First-principles data

Crystal	System	Theory	Remark	Onset of the O K-edge absorption (where the cross-section reaches 0.25 Mb) [eV]	Centroid of the O K-edge absorption (over 528 to 548 eV) [eV]	Peak energy of the O K-edge absorption (1st of 2 peaks) [eV]	Peak energy of the O K-edge absorption (2nd of 2 peaks) [eV]
a-InGaZnO4 at a low density of 5.53 g/cm³	O atom (neighbours Ga at 1.88 Å (which has 4 O), Ga at 1.89 Å (5 O), Ga at 1.93 Å (5 O)), defect-free, quenched sample 7, 1 eV broadening, energy scale calibrated to ZnO's measured peak	r2SCAN with half a core hole	such values missed their lab check; a learned potential made the glass	533.04	539.31	535.7	538.9